Calculated properties

freestanding Hf0.5Zr0.5O2 membrane with (101) faces and 8 cation layers, derived from the polar oIII polymorph (Pca2_1), polar direction c, Hf/Zr/Hf/Zr plane sequence, each surface loses 1 O per 37 Å² cell and gains 2 F per O lost by r²SCAN+rVV10 (remark: not checked against measurements; the bare film is only metastable; it may have no barrier to the lower form; only metastable) -> change in ionisation energy from the bare film (from the bulk band edge, mean of both faces) 1.77 eV
freestanding ZrO2 membrane with (100) faces and 6 cation layers, derived from the polar oIII polymorph (Pca2_1), top and bottom surfaces each with 2 adsorbed HCl per 26 Å² cell, polar direction c by HSE06 on r²SCAN+rVV10 geometries (remark: not checked against measurements; the bare film is only metastable; sensitive to the arrangement of H) -> change in ionisation energy from the bare film (from the bulk band edge, mean of both faces) 1.06 eV